LaBrI2(001) surface in P2_1/m, 7.5 Å film | HSEsol+SOC (remark: doubtful: it includes the strain energy of another functional's geometry) | surface energy γ: 0.06 J/m2
CsHF in C2/m, barium-for-cesium substitution, 1 in 8 | PET-OMat-S (machine-learned potential) | substitution energy E_sub: -1.67 eV
Sc2SeS in R3m, (11-20) surface, 10.9 Å film | mTASK | electron work function: 2.33 eV
TiTa5Pt2 in P-4m2 | DFT-r2SCAN | lattice parameter a: 5.154 angstrom | lattice constant c: 5.106 angstrom
Mg2CdAg3Cu2 in C222 | DFT-HSE06 | ΔEf: -0.09 eV per atom
CsYLuBr7 in Amm2 | DFT-HSE06 (remark: doubtful) | orientationally averaged effective hole mass (harmonic average): 0.838 m_e
ordered ZrSb0.5P0.5(11-20) surface in P6_3/mmc, 7.6 Å film | DFT-r2SCAN | surface energy γ: 1.58 J/m2
MgCd2ZnSe4 in P3m1, Br substituting for Se (next to 3 Mg and 1 Zn), 1 in 16 | DFT-HSE06 | calculated widest band gap in the vicinity of the Fermi level: 1.667 eV | calculated E_gap (HOMO-LUMO): 0.000 eV
CaLa9Y2 in P4/mmm, neutral interstitial yttrium, 24-atom cell | DFT-HSE06 | N(E) within ~0.4 eV of EF: 0.966 states/eV per atom
Ta4WSe10 in Cm, two-dimensional crystal, 2 layers | r2SCAN+D3(BJ) | electron work function: 5.43 eV
Zr2Ti3Si4(010) surface in P2_1/c, 10.2 Å film | DFT-HSE06 | electron work function: 3.15 eV
Sr2YRh4Sb3 in P-4m2, neutral vacant antimony site (5-fold site), 30-atom cell | DFT-r2SCAN | N(E) within ~0.4 eV of EF: 0.596 states/eV per atom
alpha-TeVO4, indium-for-vanadium substitution, 1 in 8 | BEEF-vdW | net spin magnetic moment per cell: 6.002 Bohr magnetons | largest on-site spin moment: 0.994 Bohr magnetons
La2NiN2 in Fmmm | PET-OMat-S (machine-learned potential) | mean atomic volume: 17.1 Å³ per atom
Sc5Pd4Al, (101)-oriented film, about 10 Å thick ({510} on the underlying cubic axes) | DFT (LDA) | N(E) within ~0.2 eV of EF: 0.814 states/eV per atom
NbPd2, (010)-oriented film, about 10 Å thick | HSE12 | electron work function: 4.23 eV
InGaAl3P5(11-20) surface in R3m, 3.9 Å film | DFT-PBEsol | ionization energy: 5.83 eV
BSe, gallium-for-boron substitution in a sheet, 1 in 32 | DFT-HSE06 | calculated widest band gap in the vicinity of the Fermi level: 3.699 eV | calculated E_gap (HOMO-LUMO): 3.699 eV
In4GaAs3Sb2 in R3m, (11-20) surface, 8.7 Å film | DFT-r2SCAN | calculated band gap: 1.04 eV
ordered Mg0.875Zn0.125O in Pmmm, neutral vacant magnesium site (site 2 of 4), 32-atom cell | DFT-r2SCAN | net spin magnetic moment per cell: 2 Bohr magnetons | largest on-site spin moment: 0.235 Bohr magnetons
Tl2SeCl2Br4 in I4/m, (101) surface, 11.6 Å film | EV93 | CBM depth below vacuum: 4.11 eV
In4Ga3BSb8 in P3m1 | DFT-r2SCAN | density ρ: 5.630 g/cm3 | average distance from each atom to its closest neighbor: 2.598 angstrom | lattice parameter a: 8.787 angstrom | lattice constant c: 7.294 angstrom | avg. distance from B to its 4 NNs: 2.397 angstrom | avg. distance from Ga to its 4 NNs: 2.719 angstrom
MgIn2Ga2 in P4/mbm | DFT-HSE06 | N(E) within ~0.4 eV of EF: 0.392 states/eV per atom
Ru2Al3 in I4/mmm, (110) surface, 4.3 Å film | DFT (LDA) | N(E) within ~0.2 eV of EF: 0.984 states/eV per atom
Sc2S2Te(010) surface in Immm, 10.1 Å film | DFT-HSE06 | calculated direct band gap: 2.232 eV
Ti4BN2 in Cmcm, selenium-for-boron substitution, 1 in 6 | HISS | N(E) within ~0.4 eV of EF: 0.268 states/eV per atom
HfTi4Se8Te2 in P-3m1 | HSE06+D3(BJ) | N(E) within ~0.4 eV of EF: 0.242 states/eV per atom
LiBaAlF6 in P312 | TASK | calculated widest band gap in the vicinity of the Fermi level: 10.74 eV | calculated E_gap (HOMO-LUMO): 10.74 eV
Ca2MnO4 in Pbam | DFT-r2SCAN | ΔEf: -2.77 eV per atom
Co2AgAl in P3m1 | EAM (force field) | shear modulus (VRH average): 45.35 GPa | polycrystalline Young's modulus (Hill): 121.9 GPa | elastic constant C11: 197.5 GPa | elastic constant C12: 110.6 GPa | elastic constant C13: 88.87 GPa | elastic constant C33: 201.5 GPa
Hf2CN4 in P-3m1 | SevenNet-0 (machine-learned potential) (remark: without LO-TO splitting) | maximum zone-center phonon frequency (no LO-TO splitting): 2069 cm-1
SrGaSb(010) surface in Pnma, 9.7 Å film | DFT-PBEsol | ionization energy: 3.66 eV